{"formula": "TiV2C3", "sg": "No. 164", "case": "spin-orbit: if heavy", "xc": "DFT-r2SCAN", "Allen-Dynes logarithmic average frequency ω_ln (r2SCAN, any SOC correction included) [meV]": 32.0, "clean-limit London penetration depth (r2SCAN, with any spin-orbit correction) [nm]": 61, "ξ_clean (r²SCAN, incl. spin-orbit coupling correction, if any) [nm]": 21, "spread of the SC gap Δ(k) over the FS (r2SCAN, incl. any SOC correction) [%]": 39, "λ_ep⟨(ħω)²⟩ in r²SCAN, including any correction for spin–orbit coupling [meV²]": 1423}
{"formula": "Sc3NiC4", "sg": "No. 71", "case": "spin-orbit: if heavy", "xc": "DFT-r2SCAN", "ρ(300 K) for 8 nm × 8 nm wire (r2SCAN, SOC-corrected where applicable) [uOhm cm]": 33.8}